At the SevenNet-0 (machine-learned potential) level, a Se atom occupying a Te lattice site (site 2 of 2) in mitrofanovite Pt3Te4 (1-in-16 replacement) (remark: doubtful: it includes the strain energy of another functional's geometry) shows a substitution energy of 0.1 eV. At the DFT-r2SCAN level, Bi1 Sc4 Te3 (I4/mmm) shows a lattice constant a of 5.925 Å, a lattice constant c of 11.85 Å, a density of 6.160 g/cm³, a mean distance to the nearest neighbour of 2.961 Å and a mean distance from Te to its 6 nearest neighbours of 2.962 Å. According to HSE03, the (010) surface plane of V4 W5 (C2/m) (4.3-Å-thick slab) (remark: doubtful: it includes the strain energy of another functional's geometry) has a surface energy of 3.3 J/m2. At the HISS level, the (11-20) surface plane of Al1 C1 Mo2 (R3m) (9.0-Å-thick slab) shows a work function of 3.8 eV. According to DFT-PBEsol, As5 P1 Sc6 (C2/m) (remark: without LO-TO splitting) has a highest zone-center phonon frequency of 300 cm-1. According to DFT-PBEsol, a (110)-oriented slab of Ag8 Sc1 Zn2 (thickness t ≈ 8 Å (ordered-cell indices)) has a lattice constant a of 6.624 Å, a lattice constant b of 7.473 Å, a mean distance to the nearest neighbour of 2.717 Å and a height between the outermost atoms of 7.183 Å. At the PBEsol+SOC level, Ga2 Gd1 Pd2 Si1 (Cmmm) shows a calculated band gap of 0.0 eV. At the SG4 level, the (110) surface of Ti4VGa5 (P4/mmm) (7.7 Å film) shows a density of states within about 0.2 eV of the Fermi level of 0.969 states/eV per atom. According to optB88-vdW, neutral antisite Sr on the Ca sublattice (site 3 of 3) in Ag6 Ca5 Sr1 (P2/m) (24-atom cell, chemical potentials of the pure elements) (remark: doubtful: it includes the strain energy of another functional's geometry) has a formation energy of 0.2 eV. According to PBEsol+SOC, Ce1 Cl1 Te1 (P4/nmm) (remark: doubtful: the result may have an error that comes from the set-up or the analysis) has a net magnetic moment of 0.3 μB/atom. According to DFT-r2SCAN, neutral Li at an interstitial site in As4 Ca5 P4 (C2/m) (26-atom cell, chemical potentials of the pure elements) (remark: doubtful) has a formation energy of 0.5 eV. At the HSE12 level, the (010) surface plane of Ag3 Li1 O6 Ru2 (C2/m) (13.3-Å-thick slab) shows a largest spin moment on one atom of 1.371 μB. According to DFT-HSE06, O3 Re1 (P6/mmm) (remark: doubtful: it includes the strain energy of another functional's geometry) has a formation energy of -1.1 eV/atom. Experimentally, O3 Re1 (Pm-3m) has a formation enthalpy of -1.5372 eV/atom (298 K). According to rVV10, an atomically thin sheet of Ag1 H1 S1 (Aem2) (4-layer slab) has an electron affinity of 3.7 eV. According to PET-MAD-S 1.6 (machine-learned potential), a neutral C-on-N antisite (site 1 of 2) in Zr8Ge2C3N3 (P-3m1) (48-atom cell, from the pure elements) has a formation energy of 1.3 eV. At the DFT-PBEsol level, the (010) surface plane of Cu4 La3 Ru2 (C2/m) (6.3-Å-thick slab) shows a surface energy of 1.2 J/m2. According to HISS, Al4 Au3 Sn1 Y2 (C222) has a density of states within about 0.4 eV of the Fermi level of 0.241 states/eV per atom. According to MACE-MPA-0 (machine-learned potential), Si substituting for As (site 1 of 2) in In4P3As (P3m1) (1 in 6) has a substitution energy of 1.3 eV. At the DFT-r2SCAN level, a neutral Mg vacancy in Au2 Ca1 Mg1 (P4/mmm) (supercell of 32 atoms) shows a mean outward shift of the defect site's first shell of neighbours of 0.011 Å and a largest shift of a host atom of 0.118 Å. At the DFT-PBEsol level, the (010) surface plane of ordered In0.25Al0.75Sb (Cm) (8.9-Å-thick slab) shows a surface energy of 0.6 J/m2. According to PET-MAD-S 1.6 (machine-learned potential), Ge2 N1 Sc2 Ti2 (I4/mmm) has a lowest optical phonon at the zone centre (negative if imaginary) of 121.0 cm⁻¹. At the HSE12s+SOC level, the (010) surface of ZnBi2O4 (C2/m) (6.8 Å film) (remark: doubtful: it includes the strain energy of another functional's geometry) shows a surface energy of 0.5 J/m2. According to TPSS, C1 Ge3 (Imm2) has a formation energy of 0.4 eV/atom. According to r2SCAN+SOC, the (010) surface plane of Ag2 Ba3 Sn2 (C2/m) (7.4-Å-thick slab) has a density of states within about 0.2 eV of the Fermi level of 0.642 states/eV per atom.